Simulation summary

According to PBEsol, a (110) film of V2CB (about 8 Å thick ({100} on the underlying cubic axes), with Ti for the outermost V) has a density of states within about 0.2 eV of the Fermi level of 0.329 states/eV per atom. According to LDA, CoAg [P63/mmc] has a density of states within about 0.2 eV of the Fermi level of 1.183 states/eV per atom, a mean Fermi velocity of 3.047 10⁵ m/s, a spin polarisation near the Fermi level of -74.87 % and a largest spin moment on one atom of 1.721 μB. According to LDA, a sheet of SbNbS4 [P2/m] (3 ML) has a density of states within about 0.2 eV of the Fermi level of 0.176 states/eV per atom. According to PBEsol, a (110) slab of half-Heusler NiMnSb [F-43m] (thickness t = 4.1 Å) has a density of states within about 0.2 eV of the Fermi level of 0.648 states/eV per atom and a largest spin moment on one atom of 3.733 μB. According to PBE+D3(BJ), a sheet of HfTe2 [P-3m1] (2 ML) has a density of states within about 0.2 eV of the Fermi level of 0.275 states/eV per atom. According to PBE, a (10-10) slab of 1T-NiTe2 (thickness t = 16.6 Å) has a density of states within about 0.2 eV of the Fermi level of 0.529 states/eV per atom. According to PBE, a (001) slab of bcc Fe [Im-3m] (thickness t = 5.7 Å) has a density of states within about 0.2 eV of the Fermi level of 1.373 states/eV per atom, a spin polarisation near the Fermi level of -68.38 % and a largest spin moment on one atom of 2.924 μB. According to PBE, a (001) slab of Cu2Sb-type Mn2As (thickness t = 19.0 Å) has a density of states within about 0.2 eV of the Fermi level of 0.893 states/eV per atom, a spin polarisation near the Fermi level of -41.68 % and a largest spin moment on one atom of 3.302 μB.